Task: estimate the HSE06 hybrid DFT result for the (Cl_O + Ga_Al) complex in sapphire (Al₂O₃) (charge +2, spin 1/2, about C1 symmetry, nucleus: Al with 5 O at 1.77 to 2.04 Å and 1 Cl at 2.27 Å, 2.01 Å from the atom with the most spin) (remark: the isotropic part lacks core polarization).
Answer: ²⁷Al Fermi contact coupling A_iso -9.29 MHz and axial part b of the aluminum-27 hyperfine interaction (A∥ = A_iso + 2b) 0.77 MHz

Q: What does PBEsol on HSE06 geometries give for a Hf_Al center in AlN (charge -1, spin 1, about Cs symmetry, nucleus: Al with 4 N at 1.81 to 1.90 Å, 3.24 Å from the atom with the most spin, mean of 2 alike) (remark: the ground state is unsure; the isotropic part lacks core polarization)?
A: The ²⁷Al Fermi contact coupling A_iso is 40.9 MHz and the axial part b of the aluminum-27 hyperfine interaction (A∥ = A_iso + 2b) is 1.26 MHz.